crystal; symmetry; functional; remark; enthalpy of formation [eV/atom]
ScCrC2; P4/nmm, No. 129; PET-OMat-S (machine-learned potential); -; -0.30
MgZnLa2Al2; Immm, No. 71; optB86b-vdW; doubtful: it includes the strain energy of another functional's geometry; -0.29
Pb3HgSe4; P4/mmm, No. 123; PET-OMAD-S (machine-learned potential); -; -0.40
SrCu2S2; I4/mmm, No. 139; PET-OMAD-S (machine-learned potential); -; -0.97
Cs2RuI6; Fm-3m, No. 225; r2SCAN meta-GGA; -; -1.04
HfTiAg; I4mm, No. 107; RPA@PBEsol; doubtful: it includes the strain energy of another functional's geometry; -0.07
Ba2NiZn3Si2; P3m1; r2SCAN meta-GGA; -; -0.28
K2Li2HfSe4; C2/m; r2SCAN meta-GGA; -; -1.53